First-principles data

BaFe₂Nb₂(PO₄)₆ in P2₁/c
functional: r2SCAN+U
electron density of states mass: 21 m_e
effective density of conduction states at 300 K: 2.5e+21 per cm³
distance to the next conduction band of its spin: 0.01 eV
hole mass: 7.8 m_e
hole density of states mass: 6.7 m_e
effective density of valence states at 300 K: 4.3e+20 per cm³

CaAgIrF₆ in P3̄1c
functional: r2SCAN
field gradient Vzz (F): 14.4 ×10²¹ V/m²
field gradient's asymmetry (F): 0.29

Sc₄AsTe₂Se in P2/m
functional: r2SCAN
colour CIELAB (L*): 59
colour CIELAB (a*): 2
colour CIELAB (b*): 2
colour CIELAB (C*): 3

Fr₂KZrOF₅ in I4mm
functional: r2SCAN
field gradient Vzz (Zr): -10.6 ×10²¹ V/m²
field gradient's asymmetry (Zr): 0.00
quadrupole coupling size (Zr): 45.3 MHz
highest NQR line (Zr): 13.6 MHz
field gradient Vzz (O): -4.48 ×10²¹ V/m²
field gradient's asymmetry (O): 0.00

Cs₃NpS₄ in Cmmm
functional: r2SCAN+rVV10
net magnetic moment: 0.00 μB/atom

ZrP₂Se in Pm
functional: r2SCAN+rVV10
states at the Fermi level per eV per atom of its element (Zr 4d): 0.074
states at the Fermi level per eV per atom of its element (P 3p): 0.047
states at the Fermi level per eV per atom of its element (Se 4p): 0.019

Pd₃Zn₂ in P4/mmm
functional: r2SCAN
formation energy: -0.50 eV/atom

K2ThBr4Cl2 in C2/m
functional: r2SCAN+rVV10
mean Bader basin volume (K): 23.8 Å³
mean Bader basin volume (Th): 20.5 Å³
mean Bader basin volume (Br): 41.6 Å³
mean Bader basin volume (Cl): 36.0 Å³

Cu₂Fe₃V(PO₄)₆ in P1
functional: HSE06
theoretical least direct gap: 2.41 eV

C₂₄H₃₂N₂NiO₁₀ in P1̄
functional: r2SCAN+rVV10
field gradient Vzz (N): -6.87 ×10²¹ V/m²
field gradient's asymmetry (N): 0.13
quadrupole coupling size (N): 3.39 MHz
highest NQR line (N): 2.66 MHz
field gradient Vzz (Ni): -2.13 ×10²¹ V/m²
field gradient's asymmetry (Ni): 0.77

Ti4V3Cr5 in Amm2
functional: r2SCAN
shear modulus: 38.9 GPa
Young's modulus: 106 GPa
Poisson ratio: 0.36
density: 6.04 g/cm³
hydrostatic bulk modulus: 130 GPa
universal anisotropy index: 0.23

Mg₃AsN in R3̄c
functional: r2SCAN
theoretical band gap: 2.05 eV